Within DD-PBE0 on HSE06 geometries, a La–Y defect pair (LaAl–YAl) in α-Al2O3 in R-3c (charge +1, spin 1/2, about C1 symmetry, nucleus: Y with 10 O at 2.02 to 3.06 Å, part of the defect, 2.51 Å from the atom with the most spin) is found to have a net spin on the atom (in its Voronoi cell) of -0.008 electrons.
Within PBEsol on HSE06 geometries, a Nb–Zr defect pair (NbHf–ZrHf) in baddeleyite-type HfO2 (charge 0, spin 1/2, about C1 symmetry, nucleus: Hf with 7 O at 2.04 to 2.26 Å, 3.29 Å from the atom with the most spin) is found to have a net spin on the atom (in its Voronoi cell) of 0.001 electrons.
A Ge–Cu defect pair (Ge(Si)–Cu(i)) in diamond cubic Si (charge 0, spin 1/2, about C2v symmetry, nucleus: Si with 4 Si at 2.35 Å, 4.77 Å from the atom with the most spin, mean of 2 alike) was studied in PBEsol on HSE06 geometries (remark: probably depends on the cell's size), where its net spin on the atom (in its Voronoi cell) equals 0.025 electrons.
Within r²SCAN on HSE06 geometries, Ni on Sn's site in rutile SnO2 in P42/mnm (charge +1, spin 1/2, about C2v symmetry, nucleus: Sn with 6 O at 2.02 to 2.30 Å, 2.3 Å from the atom with the most spin, mean of 2 alike) is found to have a net spin on the atom (in its Voronoi cell) of -0.006 electrons.
An Al–Be defect pair (AlSi–BeSi) in 4H-SiC in P6_3mc (4H polytype, charge 0, spin 1/2, on the hexagonal site of Si and the quasi-cubic site of Si, about Cs symmetry, nucleus: Si with 4 C at 1.87 to 1.90 Å, 1.87 Å from the atom with the most spin, mean of 2 alike, the lower in isotropic coupling's size of 2 such) was studied in DFT-HSE06 (remark: the ground state is unsure; may be spin-contaminated), where its net spin on the atom (in its Voronoi cell) equals 0.007 electrons, its net s spin on the atom (in its PAW sphere) equals -0.002 electrons, its net p spin on the atom (in its PAW sphere) equals -0.002 electrons and its net d spin on the atom (in its PAW sphere) equals 0.009 electrons.
A Zn–Zn defect pair (ZnGa–ZnGa) in zincblende GaP in F-43m (charge -1, spin 1/2, about C2v symmetry, nucleus: Ga with 4 P at 2.34 to 2.37 Å, 4.5 Å from the atom with the most spin, mean of 4 alike) was studied in PBEsol on HSE06 geometries (remark: probably depends on the cell's size), where its net spin on the atom (in its Voronoi cell) equals 0.001 electrons.
A vacancy of Ge next to interstitial H in diamond-cubic Ge in Fd-3m (at the measured lattice, charge -2, spin 1/2, about Cs symmetry, nucleus: Ge with 4 Ge at 2.46 to 2.54 Å, 2.54 Å from the atom with the most spin, mean of 2 alike) was studied in DD-PBE0 on HSE06 geometries (remark: probably depends on the cell's size; sensitive to the k-mesh), where its net spin on the atom (in its Voronoi cell) equals 0.058 electrons.
Within PBEsol on HSE06 geometries, Sc on Ga's site next to interstitial N in wurtzite GaN in P63mc (charge +2, spin 1/2, about Cs symmetry, nucleus: Sc with 6 N at 2.02 to 2.40 Å, part of the defect, 2.36 Å from the atom with the most spin) is found to have a net spin on the atom (in its Voronoi cell) of 0.034 electrons.
Within DD-PBE0 on HSE06 geometries, an Al–Y defect pair (AlGe–YGe) in quartz-type GeO2 (charge -1, spin 1/2, about C1 symmetry, nucleus: Y with 4 O at 2.07 to 2.22 Å, part of the defect, 2.22 Å from the atom with the most spin) is found to have a net spin on the atom (in its Voronoi cell) of -0.002 electrons.
Sc incorporated on the Si sublattice (ScSi) in beta-Si3N4 (charge 0, spin 1/2, about Cs symmetry, nucleus: Si with 4 N at 1.73 to 1.75 Å, 3.33 Å from the atom with the most spin, mean of 4 alike) was studied in DFT-HSE06, where its net spin on the atom (in its Voronoi cell) equals 0.000 electrons, its net s spin on the atom (in its PAW sphere) equals -0.001 electrons, its net p spin on the atom (in its PAW sphere) equals -0.001 electrons and its net d spin on the atom (in its PAW sphere) equals 0.001 electrons.
A F–Hf defect pair (FO–HfY) in C-type Y2O3 (charge -1, spin 1/2, on the Y site with 6 O at a mean 2.28 Å, about C1 symmetry, nucleus: Y with 6 O at 2.23 to 2.36 Å, 3.76 Å from the atom with the most spin) was studied in r²SCAN on HSE06 geometries, where its net spin on the atom (in its Voronoi cell) equals 0.115 electrons.
A N–S defect pair (NO–SO) in alpha-quartz SiO2 in P3_221 (charge 0, spin 1/2, about C1 symmetry, nucleus: Si with 3 O at 1.61 to 1.62 Å and 1 N at 1.69 Å, 1.69 Å from the atom with the most spin) was studied in PBEsol on HSE06 geometries, where its net spin on the atom (in its Voronoi cell) equals 0.009 electrons.
A vacancy–H defect pair (V(O)–H(i)) in tetragonal ZrSiO4 in I4_1/amd (charge 0, spin 1/2, about Cs symmetry, nucleus: O with 1 Si at 1.63 Å and 2 Zr at 2.18 to 2.20 Å, 2.18 Å from the atom with the most spin) was studied in r²SCAN on HSE06 geometries (remark: this charge is never the stable one), where its net spin on the atom (in its Voronoi cell) equals 0.041 electrons.
An O–Sn defect pair (OAs–SnGa) in zincblende GaAs in F-43m (charge +1, spin 1/2, about C3v symmetry, nucleus: Ga with 4 As at 2.45 to 2.46 Å, 8.11 Å from the atom with the most spin, mean of 3 alike) was studied in DFT-HSE06 (remark: this charge is never the stable one), where its net spin on the atom (in its Voronoi cell) equals 0.005 electrons, its net p spin on the atom (in its PAW sphere) equals 0.003 electrons and its net d spin on the atom (in its PAW sphere) equals 0.001 electrons.
Within DFT-HSE06, a B–vacancy defect pair (BAl–VN) in 2H-AlN (charge +2, spin 1/2, about Cs symmetry, nucleus: Al with 4 N at 1.88 to 1.91 Å, 3.0 Å from the atom with the most spin, mean of 2 alike) is found to have a net spin on the atom (in its Voronoi cell) of 0.004 electrons, a net s spin on the atom (in its PAW sphere) of 0.001 electrons, a net p spin on the atom (in its PAW sphere) of 0.002 electrons and a net d spin on the atom (in its PAW sphere) of 0.001 electrons.
Within PBEsol on HSE06 geometries, vanadium incorporated on the Si sublattice in sinoite (Si2N2O) (charge -1, spin 1, about C1 symmetry, nucleus: V with 1 O at 1.81 Å and 3 N at 1.92 to 1.95 Å, part of the defect and with the most spin) is found to have a net spin on the atom (in its Voronoi cell) of 1.753 electrons.